[PET-OMat-S (machine-learned potential)] CuPt4CoW2 in No. 123, neutral W antisite on the Cu site (W_Cu), 32-atom supercell, referenced to the pure elements: formation enthalpy = -1.60 eV
[HSE06+D3(BJ)] SnHf2S4Se2 in No. 156, neutral S-site vacancy (V_S) (site 3 of 4), 36-atom supercell, referenced to the pure elements (remark: doubtful: it includes the strain energy of another functional's geometry): formation enthalpy = 2.17 eV
[PET-OMat-S+D3(BJ) (machine-learned potential)] Ga2Te2BrI in Cm, neutral I-on-Br antisite, 36-atom cell, from the pure elements: formation enthalpy = 0.38 eV
[r2SCAN-L] Ga3Mg in No. 221, neutral Mg-site vacancy (V_Mg), supercell of 32 atoms, under gallium-rich conditions (remark: doubtful: it includes the strain energy of another functional's geometry): formation enthalpy = 0.09 eV
[DFT-PBEsol] NbTaN in No. 164, neutral native Nb interstitial (Nb_i), 24-atom supercell, referenced to the pure elements: formation enthalpy = 8.98 eV
[DFT-PBEsol] Hf5IrNi2 in Fmmm, neutral Ni-on-Hf antisite (15-fold site), 32-atom cell, from the pure elements: formation enthalpy = 0.87 eV
[PET-OMat-S (machine-learned potential)] ThOs2 in Fd-3m, neutral Th vacancy, 24-atom cell, Os-rich: formation enthalpy = 2.64 eV
[optB86b-vdW] NbVMo8Si6 in C2, neutral Nb-on-Mo antisite, 32-atom cell, from the pure elements (remark: doubtful: it includes the strain energy of another functional's geometry): formation enthalpy = -0.38 eV
[AM05] ZrTa2Ir9 in P4/mmm, neutral Ir vacancy (site 3 of 4), 24-atom cell, from the pure elements (remark: doubtful: it includes the strain energy of another functional's geometry): formation enthalpy = 3.77 eV
[r2SCAN+SOC] Zr3TaC2N2 in R-3m, neutral C vacancy, 32-atom cell, from the pure elements: formation enthalpy = 1.41 eV
[MS-PBEl] PdPt4MgSb in No. 123, neutral Sb antisite on the Pd site (Sb_Pd), 28-atom supercell, referenced to the pure elements (remark: doubtful: it includes the strain energy of another functional's geometry): formation enthalpy = 0.14 eV
[rVV10] Ga2Te5 in C2/m, neutral Te vacancy (4-fold site), 35-atom cell, Te-rich: formation enthalpy = 1.40 eV
[DFT-PBEsol] Au2BaO2 in No. 141, neutral O-site vacancy (V_O), 30-atom supercell, referenced to the pure elements: formation enthalpy = 1.97 eV
[SG4] MoZr2Ti2C5 in No. 160, neutral Zr antisite on the Mo site (Zr_Mo), 40-atom supercell, referenced to the pure elements (remark: doubtful: it includes the strain energy of another functional's geometry): formation enthalpy = -1.77 eV
[DFT-PBEsol] In4ZnMgO8 in No. 160, neutral O-site vacancy (V_O) (next to 3 In and 1 Zn), 28-atom supercell, referenced to the pure elements: formation enthalpy = 4.02 eV
[DFT-HSE06] NiCoCuS4 in No. 74, neutral Co antisite on the Ni site (Co_Ni), 28-atom supercell, referenced to the pure elements (remark: doubtful: it includes the strain energy of another functional's geometry): formation enthalpy = -0.40 eV
[PET-OMAD-S (machine-learned potential)] CuPdZrMg in No. 216, neutral Pd antisite on the Mg site (Pd_Mg), 32-atom supercell, referenced to the pure elements: formation enthalpy = 0.09 eV
[PET-OMat-S (machine-learned potential)] SnCoTi in No. 194, neutral Co-site vacancy (V_Co), 36-atom supercell, referenced to the pure elements: formation enthalpy = 0.26 eV
[r2SCAN+rVV10] Fe2ScBa3O9 in No. 164, neutral Ba-site vacancy (V_Ba) (site 2 of 2), 30-atom supercell, referenced to the pure elements: formation enthalpy = 9.38 eV
[DFT-HSE06] Ti2ZrBa3O9 in No. 38, neutral Ba-site vacancy (V_Ba) (site 2 of 2), 30-atom supercell, referenced to the pure elements (remark: doubtful: it includes the strain energy of another functional's geometry): formation enthalpy = 10.42 eV
[PET-OMat-S (machine-learned potential)] Al4Cr2Zr in No. 139, neutral Cr antisite on the Al site (Cr_Al), 28-atom supercell, referenced to the pure elements: formation enthalpy = 0.97 eV
[DFT-r2SCAN] Zn8SSe7 in R3m, neutral Zn interstitial, 48-atom cell, from the pure elements: formation enthalpy = 3.12 eV
[DFT-HSE06] Zn5CdMgO7 in No. 160, neutral Cd antisite on the Zn site (Cd_Zn) (site 1 of 5), 42-atom supercell, referenced to the pure elements (remark: doubtful: it includes the strain energy of another functional's geometry): formation enthalpy = 1.35 eV
[DFT-PBEsol] In2PtHf6 in No. 189, neutral interstitial B (B_i), 27-atom supercell, referenced to the pure elements: formation enthalpy = 0.28 eV
[DFT-HSE06] Co3Rh in No. 194, neutral interstitial C (C_i), supercell of 24 atoms, under cobalt-rich conditions (remark: doubtful: it includes the strain energy of another functional's geometry): formation enthalpy = 1.33 eV
[r2SCAN+SOC] MoNbTi6C4 in No. 160, neutral Ti-site vacancy (V_Ti) (site 2 of 2), 24-atom supercell, referenced to the pure elements (remark: doubtful: it includes the strain energy of another functional's geometry): formation enthalpy = 4.18 eV
[DFT-r2SCAN] Co4SrO8 in No. 166, neutral native Co interstitial (Co_i), 26-atom supercell, referenced to the pure elements: formation enthalpy = -0.43 eV
[SevenNet-0 (machine-learned potential)] InAu14Pd in No. 38, neutral Au-site vacancy (V_Au) (site 6 of 7), 32-atom supercell, referenced to the pure elements: formation enthalpy = 0.27 eV
[AM05] GaNi4Zr in No. 216, neutral Zr antisite on the Ni site (Zr_Ni), 24-atom supercell, referenced to the pure elements (remark: doubtful: it includes the strain energy of another functional's geometry): formation enthalpy = 1.13 eV
[r2SCAN+rVV10] Pt3SnSe8 in No. 12, neutral interstitial F (F_i), 24-atom supercell, referenced to the pure elements: formation enthalpy = -1.18 eV
[DFT-PBEsol] Nb2ZrC3 in No. 71, neutral Zr-site vacancy (V_Zr), 30-atom supercell, referenced to the pure elements: formation enthalpy = 6.36 eV
[LAK] HgCu2SiS2Se2 in No. 5, neutral Si antisite on the Cu site (Si_Cu), 32-atom supercell, referenced to the pure elements (remark: doubtful: it includes the strain energy of another functional's geometry): formation enthalpy = 3.51 eV